| crystal | system | method | remark | result |
|---|---|---|---|---|
| gas-phase reaction [Ca(OMe)2]2 → 2 Ca(OMe)2 | - | a collision-limit estimate on PBE0-D3(BJ) | not checked against measurements | maximum possible log10 k∞ at 200 °C, k∞ in s⁻¹ -8.2; maximum possible log10 k∞ at 300 °C, k∞ in s⁻¹ -3.7; maximum possible log10 k∞ at 400 °C, k∞ in s⁻¹ -0.5 |
| gas-phase reaction PtI4 → PtI3 + I | - | a collision-limit estimate on ωB97M-V//PBE0-D3(BJ) | not checked against measurements; spin-contaminated; the program warned about an electronic state; a species has a lower, rearranged form | maximum possible log10 k∞ at 200 °C, k∞ in s⁻¹ 3.2; maximum possible log10 k∞ at 300 °C, k∞ in s⁻¹ 5.6; maximum possible log10 k∞ at 400 °C, k∞ in s⁻¹ 7.3 |
| gas-phase reaction Hf(iBu)Cl3 → HfCl3 + iBu | - | a collision-limit estimate on ωB97M(2)//PBE0-D3(BJ) | not checked against measurements | maximum possible log10 k∞ at 200 °C, k∞ in s⁻¹ -15.0; maximum possible log10 k∞ at 300 °C, k∞ in s⁻¹ -8.9; maximum possible log10 k∞ at 400 °C, k∞ in s⁻¹ -4.6 |
| gas-phase reaction GeMe3(SMe) → GeMe3 + SMe | - | a collision-limit estimate on r2SCAN-D4//PBE0-D3(BJ) | not checked against measurements | maximum possible log10 k∞ at 200 °C, k∞ in s⁻¹ -16.2; maximum possible log10 k∞ at 300 °C, k∞ in s⁻¹ -10.1; maximum possible log10 k∞ at 400 °C, k∞ in s⁻¹ -5.9 |
| the gas-phase reaction SiF3(hmds) → SiF3 + hmds | hmds: bis(trimethylsilyl)amido | a collision-limit estimate on ωB97M-V//PBE0-D3(BJ) | not checked against measurements | maximum possible log10 k∞ at 200 °C, k∞ in s⁻¹ -37.6; maximum possible log10 k∞ at 300 °C, k∞ in s⁻¹ -27.4; maximum possible log10 k∞ at 400 °C, k∞ in s⁻¹ -20.3 |
| the gas-phase reaction InH2(CF3) → InH(CF3) + H | - | a collision-limit estimate on r2SCAN-D4//PBE0-D3(BJ) | not checked against measurements | maximum possible log10 k∞ at 200 °C, k∞ in s⁻¹ -14.9; maximum possible log10 k∞ at 300 °C, k∞ in s⁻¹ -9.4; maximum possible log10 k∞ at 400 °C, k∞ in s⁻¹ -5.6 |
| gas-phase reaction GaH2(NMe2) → GaH2 + NMe2 | - | a collision-limit estimate on PBE0-D3(BJ) | not checked against measurements | maximum possible log10 k∞ at 200 °C, k∞ in s⁻¹ -16.6; maximum possible log10 k∞ at 300 °C, k∞ in s⁻¹ -10.4; maximum possible log10 k∞ at 400 °C, k∞ in s⁻¹ -6.1 |
| the gas-phase reaction GaCl2(Me-amd) → GaCl(Me-amd) + Cl | Me-amd: N,N'-dimethylacetamidinato | a collision-limit estimate on PBE0-D3(BJ) | not checked against measurements | maximum possible log10 k∞ at 200 °C, k∞ in s⁻¹ -30.9; maximum possible log10 k∞ at 300 °C, k∞ in s⁻¹ -22.6; maximum possible log10 k∞ at 400 °C, k∞ in s⁻¹ -16.7 |
| the gas-phase reaction TaF3Cl2 → TaF2Cl2 + F | - | a collision-limit estimate on ωB97M(2)//PBE0-D3(BJ) | not checked against measurements | maximum possible log10 k∞ at 200 °C, k∞ in s⁻¹ -43.2; maximum possible log10 k∞ at 300 °C, k∞ in s⁻¹ -32.6; maximum possible log10 k∞ at 400 °C, k∞ in s⁻¹ -25.2 |
| gas-phase reaction SbCl3(NH3) → SbCl3 + NH3 | - | a collision-limit estimate on r2SCAN-D4//PBE0-D3(BJ) | not checked against measurements; at the collision or kT/h limit | maximum possible log10 k∞ at 400 °C, k∞ in s⁻¹ 13.1 |
| gas-phase reaction Zr(NMe2)3(SMe) → Zr(NMe2)3 + SMe | - | a collision-limit estimate on PBE0-D3(BJ) | not checked against measurements | maximum possible log10 k∞ at 200 °C, k∞ in s⁻¹ -21.8; maximum possible log10 k∞ at 300 °C, k∞ in s⁻¹ -14.7; maximum possible log10 k∞ at 400 °C, k∞ in s⁻¹ -9.8 |
| gas-phase reaction AgCl(PH3) → AgCl + PH3 | - | a collision-limit estimate on r2SCAN-D4//PBE0-D3(BJ) | not checked against measurements | maximum possible log10 k∞ at 200 °C, k∞ in s⁻¹ 1.0; maximum possible log10 k∞ at 300 °C, k∞ in s⁻¹ 3.9; maximum possible log10 k∞ at 400 °C, k∞ in s⁻¹ 5.8 |